We ran PBE0-D3(BJ)/SMD//B3LYP-D4 on the aqueous cleavage of the Si-H bond of SiH-H on an edge of a ten-atom cage cut from silicon and capped with H, as on a (100) face (a cluster model of silicon) by HF with H3O⁺ (3 further explicit waters, etchant at 1 mol/L, its parts already together, direct path with no adduct) (remark: this method missed its lab check) and found that its activation free energy at 25 °C (largest rise from the reactants or any earlier minimum) is 97.4 kJ/mol and its common logarithm of the transition-state theory (TST) rate per bond per second with 1 molar pre-associated etchant at 25 °C is -4.3.

We ran ωB97M-V/SMD//B3LYP-D4 on the reaction in which OH⁻, accompanied by N(CH3)4⁺, splits the Si–N bond of the silicon nitride model fragment Si(NHSiH3)(NH2)2-NHSiH3 in an aqueous medium (3 further explicit waters, etchant at 1 mol/L, its parts already together, an alternative to the lowest path found, associative path) (remark: this method missed its lab check; ωB97M-V's Si-N barriers are far below those from measured etch rates) and found that its activation free energy at 25 °C (largest rise from the reactants or any earlier minimum) is 54.1 kJ/mol.

When the aqueous cleavage of the Si-Si bond of SiF3-SiH2F (a cluster model of silicon) by water (3 further explicit waters, in pure water, associative path) is calculated with ωB97M-V/C-PCM//B3LYP-D4 (remark: this method missed its lab check), the activation free energy at 25 °C (largest rise from the reactants or any earlier minimum) is 92.4 kJ/mol and the log₁₀(k_TST/s⁻¹) per bond (pure H₂O, 25 °C) is -3.4.

We ran PBE0-D3(BJ)/SMD//B3LYP-D4 on aqueous H2O2/H3O⁺ oxidation of the In-As bond in the InAs model cluster In(OH)2(H2O)-AsH2 (3 further explicit waters, etchant at 1 mol/L, its parts already together, an alternative to the lowest path found, multistep oxidation) (remark: this method missed its lab check; the vibrations don't confirm a saddle; the metal has fewer neighbors than in many solids, so may react far more easily than its film; the metal may hold too few waters; ωB97M-V's barriers on metals are below measured ones) and found that its activation free energy at 25 °C (largest rise from the reactants or any earlier minimum) is 87.9 kJ/mol.

When the aqueous cleavage of the Si-Si bond of SiH2-Si on an edge of a ten-atom cage cut from silicon and capped with H, as on a (100) face (a cluster model of silicon) by HF (3 further explicit waters, etchant at 1 mol/L, associative path) is calculated with r2SCAN-D4/SMD//B3LYP-D4 (remark: this method missed its lab check; rough, as its top isn't a saddle), the activation free energy at 25 °C (largest rise from the reactants or any earlier minimum) is 97.6 kJ/mol and the log₁₀(k_TST/s⁻¹) per bond (25 °C, [etchant] = 1 M) is -4.3.

We ran r2SCAN-D4/SMD//B3LYP-D4 on the reaction of the F⁻ anion with SiH2F–GeH3 (model compound for SiGe) that cleaves the Si–Ge linkage in water (3 further explicit waters, etchant at 1 mol/L, associative path) (remark: this method missed its lab check; ωB97M-V's barriers for Ge and SiGe are far above those from measured etch rates) and found that its activation free energy at 25 °C (largest rise from the reactants or any earlier minimum) is 33.2 kJ/mol and its log₁₀(k_TST/s⁻¹) per bond (25 °C, [etchant] = 1 M) is 7.0.

When Ge–O bond cleavage in GeH(SiH3)2-OH (a cluster model of SiGe) by H2O2 in aqueous solution with the reagent's O–O bond left intact (3 further explicit waters, etchant at 1 mol/L, direct path with no adduct) is calculated with ωB97M-V/C-PCM//B3LYP-D4 (remark: this method missed its lab check), the activation free energy at 25 °C (largest rise from the reactants or any earlier minimum) is 93.6 kJ/mol and the log₁₀(k_TST/s⁻¹) per bond (25 °C, [etchant] = 1 M) is -3.6.

When the Si–Si bond of the Si cluster Si(SiH3)3–SiH3 oxidized by aqueous CH3C(O)OOH in the presence of HF (3 further explicit waters, etchant at 1 mol/L, its parts already together, an alternative to the lowest path found, one-step oxidation) is calculated with ωB97M-V/C-PCM//B3LYP-D4 (remark: this method missed its lab check; a structure keeps a stray imaginary mode), the activation free energy at 25 °C (largest rise from the reactants or any earlier minimum) is 125.6 kJ/mol.